| Compound | Space group | System | measured | Theory | Remark | Result |
|---|---|---|---|---|---|---|
| Ga | R-3m | (0001) surface, 6.1 Å film | Ga (Cmce): mean surface energy = 0.77 J/m² (293 K) | rev-vdW-DF2 | doubtful: it includes the strain energy of another functional's geometry | surface energy γ 0.51 J/m^2 |
| (111)-oriented diamond cubic silicon surface | - | 12.6 Å slab, dangling bonds saturated with H | - | HSE06 | - | conduction band minimum below the vacuum level 3.53 eV |
| MgCd3Zn2S6 | P1 | neutral S_Cd defect (site 3 of 3), 24 atoms per supercell, pure elements as reference | - | SevenNet-0 (machine-learned potential) | - | formation enthalpy 2.95 eV |
| (10-10)-oriented Na2LiF3 surface | P-3m1 | slab thickness = 8.2 Å | - | HSE06@PBE | - | conduction band minimum below the vacuum level 1.41 eV |
| WMo3S6Se2 | Pmm2 | neutral S_Mo defect (next to 2 S and 4 Se), 24 atoms per supercell | - | r2SCAN+D3(BJ) | - | average outward movement of the atoms coordinating the defect site 0.036 angstrom; largest host-atom relaxation distance 0.121 angstrom |
| HfTiS4 | Pc | (010) surface, 12.4 Å film | - | PET-OMAD-S (machine-learned potential) | - | surface energy γ 0.97 J/m^2 |
| La2GaAlO6 | R-3 | (11-20) surface, 5.4 Å film | - | PBE+D3(BJ) | doubtful: it includes the strain energy of another functional's geometry | surface energy γ 1.41 J/m^2 |
| CdZn2S2Se | Imm2 | Br_Se defect, 1 of 5 replaced | - | revPBE+D3(BJ) | - | theoretical maximum gap around the Fermi energy 1.201 eV; theoretical HOMO-LUMO gap 0.000 eV |
| NiTi | - | (010) film, about 10 Å thick | - | LDA (VWN) | - | N(E) within ~0.2 eV of EF 1.022 states/eV per atom |
| Ge2As2Te5 | P-3m1 | neutral Ge vacancy, 36-atom cell, from the pure elements | - | MS2 | doubtful: it includes the strain energy of another functional's geometry | formation enthalpy 0.65 eV |
| hcp magnesium | - | neutral N_i defect, 36 atoms per supercell | - | PBE+D3 | - | N(E) within ~0.4 eV of EF 0.328 states/eV per atom |
| (100)-oriented YRh2Si2 surface | I4/mmm | slab thickness = 4.0 Å | - | r2SCAN | - | ⟨dNN⟩ 2.434 angstrom; separation of the film's two opposite outermost atomic planes 2.269 angstrom; smallest interatomic separation 2.325 angstrom |
| (110)-oriented FePtNi2 surface | Pmmm | slab thickness = 4.2 Å | - | PBE | - | total magnetic moment per atom 1.22 μB/atom |
| InAlP2 | P3m1 | (11-20) surface, 8.0 Å film | - | rSCAN | - | conduction band minimum below the vacuum level 3.84 eV |
| Hf2S3Se | - | freestanding sheet | - | PBEsol | - | theoretical band-gap energy 0.81 eV |
| Mg2Sn3Ge3O8 | Pm | - | - | PBEsol | - | theoretical density 5.508 g/cm³; ⟨dNN⟩ 2.014 angstrom; lattice parameter along the a axis 4.333 angstrom; cell length b 3.953 angstrom; c-axis length 13.33 angstrom; conventional-cell β 97.76 ° |